| compound | case | theory | remark | result |
|---|---|---|---|---|
| polar orthorhombic (Pca21) ZrO2 with Ge on 6.25% of the cation sites | (001) film at -1% biaxial strain, one quasi-random Zr30Ge2O64 cell | r2SCAN+rVV10 | - | Bader charge of Ge (average) 2.52 e; Bader charge of Zr (average) 2.69 e; Bader charge of O (average) -1.34 e |
| antipolar ZrO2 (orthorhombic, Pbca, No. 61) with an overall Ge cation-site occupancy of 12.5% and dopants filling consecutive cation planes in sequence parallel to the polar phase's ac plane | stress-free, Zr28Ge4O64 cell | r2SCAN+rVV10 | - | Bader charge of Ge (average) 2.50 e; Bader charge of Zr (average) 2.69 e; Bader charge of O (average) -1.33 e |
| Ge-doped monoclinic ZrO2 (P21/c) with 6.25% of cation sites doped and uncompensated O vacancies on 3.12% of O sites | stress-free, one quasi-random Zr30Ge2O62 cell | r2SCAN+rVV10 | - | Bader charge of Ge (average) 1.37 e; Bader charge of Zr (average) 2.68 e; Bader charge of O (average) -1.34 e |
| Ge-doped monoclinic ZrO2 (P21/c) with 3.12% of cation sites doped and uncompensated O vacancies on 1.56% of O sites | stress-free, one quasi-random Zr31GeO63 cell | r2SCAN+rVV10 | - | Bader charge of Ge (average) 1.37 e; Bader charge of Zr (average) 2.68 e; Bader charge of O (average) -1.34 e |
| antipolar Pbca phase of ZrO2 with 6.25% Ge substitution on the cation sublattice | stress-free, one quasi-random Zr30Ge2O64 cell | r2SCAN+rVV10 | - | Bader charge of Ge (average) 2.49 e; Bader charge of Zr (average) 2.69 e; Bader charge of O (average) -1.34 e |
| monoclinic (P21/c) Hf0.5Zr0.5O2 with Ge on 6.25% of the cation sites | clamped to the polar phase's (111) plane at -2% biaxial strain, in its own lowest orientation, one quasi-random Hf15Zr15Ge2O64 cell | r2SCAN+rVV10 | the monoclinic phase is strongly distorted | Bader charge of Ge (average) 2.53 e; Bader charge of Hf (average) 2.73 e; Bader charge of Zr (average) 2.69 e; Bader charge of O (average) -1.35 e |
| antipolar Pbca phase of ZrO2 with 12.5% Ge substitution on the cation sublattice | stress-free, one quasi-random Zr28Ge4O64 cell | r2SCAN+rVV10 | - | Bader charge of Ge (average) 2.50 e; Bader charge of Zr (average) 2.69 e; Bader charge of O (average) -1.33 e |
| polar orthorhombic (Pca21) Hf0.5Zr0.5O2 with Ge on 18.8% of the cation sites | stress-free, one quasi-random Hf13Zr13Ge6O64 cell | r2SCAN+rVV10 | the polar phase is strongly distorted | Bader charge of Ge (average) 2.52 e; Bader charge of Hf (average) 2.73 e; Bader charge of Zr (average) 2.69 e; Bader charge of O (average) -1.34 e |